cesium dichloroiodide (11-20) contacted by scandium arsenide (100) was studied in r2SCAN+rVV10 with HSE06 band edges (remark: this method failed a lab check: a barrier's change between two metals on one substrate), where its Schottky barrier to the conduction band equals 1.00 eV and its Schottky barrier to the valence band equals 2.21 eV.

YN0.27O1.09 on a silicon substrate was studied in r2SCAN with hybrid band edges (remark: a learned potential made the glass; this method failed its lab check), where its ΔE_c (insulator minus the semiconductor) equals 1.18 eV and its ΔE_v (barrier for holes from the semiconductor into the insulator) equals 1.503 eV.